DFT results

[r2SCAN+rVV10 and r2SCAN] MgSb₂S₄ (C2/m, #12): mean LO phonon frequency ωLO = 32 meV
[r2SCAN+rVV10 and r2SCAN] rock-salt PbPo: mean LO phonon frequency ωLO = 12 meV
[r2SCAN] GaAl7N8 (Cm): mean LO phonon frequency ωLO = 110 meV
[r2SCAN] 3R β-CuSCN (R3m): mean LO phonon frequency ωLO = 18 meV
[r2SCAN+rVV10 and r2SCAN] Bi₂Se₂S (R3m, #160): mean LO phonon frequency ωLO = 21 meV
[r2SCAN] K₂TiF₆ (P3̄m1, #164): mean LO phonon frequency ωLO = 42 meV
[r2SCAN+rVV10 and r2SCAN] BiSeBr (Pnma, #62): mean LO phonon frequency ωLO = 16 meV
[r2SCAN] defect-spinel Al₂S₃: mean LO phonon frequency ωLO = 56 meV
[r2SCAN+rVV10 and r2SCAN] SrSiAs₂ (I4̄2d, #122): mean LO phonon frequency ωLO = 20 meV
[r2SCAN] Ag₂TiTeO₆ (R3, #146): mean LO phonon frequency ωLO = 56 meV
[r2SCAN+rVV10 and r2SCAN] NaLaSe2 (R-3m): mean LO phonon frequency ωLO = 26 meV
[r2SCAN] BaSrZn₂O₂Se₂ (P3m1, #156): mean LO phonon frequency ωLO = 36 meV